We ran r2SCAN on rhombohedral Hf₃Co₈Ni (space group R3m) and found that its ⟨q_Bader⟩(Hf) is 1.51 e, its ⟨q_Bader⟩(Co) is -0.52 e and its ⟨q_Bader⟩(Ni) is -0.34 e. We ran r²SCAN+rVV10 on orthorhombic La₃GeBi (space group Cmcm) and found that its modulus of elasticity in shear is 27.9 GPa, its Young's modulus is 69.6 GPa, its Poisson's ratio (μ) is 0.25, its ρ is 7.03 g/cm^3, its bulk modulus −V(∂P/∂V) is 43.6 GPa and its Ranganathan–Ostoja-Starzewski anisotropy index is 0.89. When cubic SnReF₆ (space group Fm-3m) is calculated with r2SCAN, the E_hull is 68 meV/atom, the cohesive energy (E_coh) is 4.31 eV atom⁻¹, the ρ is 4.26 g/cm^3 and the ΔHf (incl. SOC) is -2.289 eV atom⁻¹. We ran r2SCAN on tetragonal Ti₅TaRh₄ (space group P4/mmm) and found that its number of electrons in occupied 3d states per Ti atom is 2.8, its normalized first moment of the occupied Ti 3d projected density of states about EF is -2.47 eV, its number of electrons in occupied 5d states per Ta atom is 4.1, its normalized first moment of the occupied Ta 5d projected density of states about EF is -1.83 eV, its number of electrons in occupied 4d states per Rh atom is 8.3 and its normalized first moment of the occupied Rh 4d projected density of states about EF is -3.58 eV. We ran r²SCAN+U on α-iron(II) molybdate and found that its ΔHf is -1.84 eV atom⁻¹. As measured, it has a formation enthalpy of -1060.2 kJ/mol, or -1.8314 eV/atom (monoclinic, 298 K). We ran r2SCAN on monoclinic Ag₃PbCl₂F₆ (space group C2/m) and found that its magnitude of the Ag spin magnetic moment with spin-orbit coupling is 0.16 Bohr magnetons. When TaAuAl (space group I4mm) is calculated with r2SCAN, the calculated Eg is 0.00 eV. When trigonal HfTiN (space group P3m1) is calculated with r2SCAN, the reflectivity (450 nm) is 43 %, the reflectivity (550 nm) is 46 %, the reflectivity (633 nm) is 47 % and the reflectivity (650 nm) is 48 %. We ran r2SCAN on tetragonal copper(II) metaarsenite (space group P4₂/mbc) and found that its number of electrons in occupied 3d states per Cu atom is 9.2, its occupied Cu 3d band center relative to the valence band maximum is -2.07 eV, its number of electrons in occupied 4s states per As atom is 1.4, its occupied As 4s band center relative to the valence band maximum is -7.58 eV, its number of electrons in occupied 4p states per As atom is 1.7 and its occupied As 4p band center relative to the valence band maximum is -4.32 eV. When tetragonal Li₂CaPuF₈ (space group I-4) is calculated with r²SCAN+U, the V/N is 12.2 Å³ per atom. When trigonal InGaTe (space group P3m1) is calculated with HSE06, the calculated Eg is 0.00 eV. When orthorhombic Ra₄CaCu₂O₆(CO₃) (space group Amm2) is calculated with r²SCAN+U (remark: Its Cu is formally divalent, but has no moment here. Opposed spins weren't tried, and may lie lower and have a far wider gap, so this state and its values may be false), the ΔHf is -2.29 eV atom⁻¹. We ran r2SCAN on CuPdAsS2 (space group Cmc21) and found that its number of electrons in occupied 4p states per As atom is 3.2, its normalized first moment of the occupied As 4p projected density of states about EF is -4.32 eV, its number of electrons in occupied 3p states per S atom is 4.6 and its normalized first moment of the occupied S 3p projected density of states about EF is -3.97 eV. We ran r2SCAN on hexagonal V₄FeGaC₂ (space group P-6m2) and found that its ratio of absorption cross-section to particle volume for a small sphere suspended in water at wavelengths of 400 to 700 nm is 12 μm²/μm³ and its ratio of absorption cross-section to particle volume for a small sphere suspended in water at wavelengths of 700 to 1350 nm is 3.5 μm²/μm³. We ran r2SCAN on tetragonal Sr₂TiRh₄As₃ (space group P-4m2) and found that its Sr-4d N(EF) per eV per Sr atom is 0.32, its Ti-3d N(EF) per eV per Ti atom is 1.32, its Rh-4d N(EF) per eV per Rh atom is 0.43, its As-4s N(EF) per eV per As atom is 0.030 and its As-4p N(EF) per eV per As atom is 0.33. We ran r2SCAN on Ta4MoS8 (space group P63/mmc) and found that its mean Ta Bader volume is 13.2 Å3, its mean Mo Bader volume is 14.0 Å3 and its mean S Bader volume is 21.3 Å3. We ran r²SCAN+U on monoclinic CsK₂Mn(PO₄)₂ (space group C2/m) and found that its principal component of the electric field gradient at the phosphorus site is -2.94 ×10²¹ V/m² and its (Vxx − Vyy)/Vzz at the P site is 0.72. We ran r2SCAN on orthorhombic LaPdIn₄ (space group Cmcm) and found that its lightness (L*) is 83, its colour parameter a* is 1, its colour coordinate b* is 4 and its CIELAB chroma is 4. When tetragonal Li₂MnOF₃ (space group P4₁) is calculated with r²SCAN+U, the minimum Li–F interatomic distance is 1.86 Å and the minimum Mn–O interatomic distance is 1.86 Å. We ran r2SCAN on Ni2RuInC (space group P4/mmm) and found that its minimum Ni–C interatomic distance is 1.95 Å, its minimum Ru–C interatomic distance is 1.99 Å and its minimum Ru–In interatomic distance is 2.76 Å. When monoclinic ordered MnNiGe₀.₂₅Si₀.₇₅ (space group Pm) is calculated with r2SCAN, the number of electrons in occupied 3d states per Mn atom is 5.8, the normalized first moment of the occupied Mn 3d projected density of states about EF is -2.79 eV, the number of electrons in occupied 3d states per Ni atom is 8.9, the normalized first moment of the occupied Ni 3d projected density of states about EF is -2.61 eV, the number of electrons in occupied 4s states per Ge atom is 1.5 and the normalized first moment of the occupied Ge 4s projected density of states about EF is -9.92 eV. When cubic La₁₂InSi₆ (space group Im-3) is calculated with r2SCAN, the interband part of Im ε(ω) at a photon energy of 0.5 eV is 37, the interband part of Im ε(ω) at a photon energy of 0.75 eV is 43, the interband part of Im ε(ω) at a photon energy of 1 eV is 36, the interband part of Im ε(ω) at a photon energy of 1.25 eV is 31, the interband part of Im ε(ω) at a photon energy of 1.5 eV is 28 and the interband part of Im ε(ω) at a photon energy of 2 eV is 22. We ran r2SCAN on monoclinic Sc₄CNS₂ (space group P2/m) and found that its modulus of elasticity in shear is 103 GPa, its Young's modulus is 247 GPa, its Poisson's ratio (μ) is 0.21, its ρ is 3.80 g/cm^3, its bulk modulus −V(∂P/∂V) is 140 GPa and its Ranganathan–Ostoja-Starzewski anisotropy index is 0.05. When triclinic Cu₂Mo₃Se₄ (space group P-1) is calculated with r2SCAN, the second-order elastic constant C45 is 4.8 GPa, the second-order elastic constant C46 is 2.4 GPa and the second-order elastic constant C56 is 5.2 GPa. When trigonal CaVAsO₆ (space group P-31c) is calculated with r2SCAN, the principal component of the electric field gradient at the calcium site is -1.41 ×10²¹ V/m², the (Vxx − Vyy)/Vzz at the Ca site is 0.00, the magnitude of CQ(Ca) is 1.39 MHz, the highest-frequency Ca NQR line is 0.298 MHz, the principal component of the electric field gradient at the vanadium site is 1.57 ×10²¹ V/m² and the (Vxx − Vyy)/Vzz at the V site is 0.00. When triclinic RbOs₂O₈ (space group P-1) is calculated with r²SCAN+rVV10, the calculated energy gap Eg in the insulating spin channel is 3.52 eV. We ran r2SCAN on rhombohedral Ba₂LaTaO₆ (space group R-3) and found that its mean Ba Bader volume is 23.7 Å3, its mean La Bader volume is 17.8 Å3, its mean Ta Bader volume is 9.0 Å3 and its mean O Bader volume is 14.6 Å3. When orthorhombic VWO₄ (space group Cmmm) is calculated with r²SCAN+U, the Pugh's ductility index (B/G) is 2.61, the speed of longitudinal sound waves is 6.93 km/s, the speed of sound (transverse waves) is 3.49 km/s, the Debye-averaged speed of sound is 3.91 km/s, the θD is 525 K and the minimum phonon thermal conductivity is 1.6 W m⁻¹ K⁻¹. When orthorhombic TiPtIn₂ (space group Cmcm) is calculated with r2SCAN, the calculated Eg is 0.00 eV. We ran r²SCAN+rVV10 on orthorhombic LaAuSnTe₃ (space group Cmcm) and found that its hole effective mass along the a axis is 0.18 m0, its effective hole mass parallel to b is 0.50 m0 and its c-axis hole effective mass is 1.4 m0. We ran r2SCAN on orthorhombic Sc₂B₃C (space group Pmm2) and found that its modulus of elasticity in shear is 220 GPa, its Young's modulus is 491 GPa, its Poisson's ratio (μ) is 0.12, its ρ is 3.94 g/cm^3, its bulk modulus −V(∂P/∂V) is 213 GPa and its Ranganathan–Ostoja-Starzewski anisotropy index is 0.15. We ran r2SCAN on monoclinic Y₃Ag₄MnS₈ (space group C2/m) and found that its effective valence band density of states (300 K) is 1.5e+19 cm⁻³, its energy offset ΔE to the next same-spin valence band is 0.01 eV and its energy distance to the opposite-spin VBM is 0.07 eV.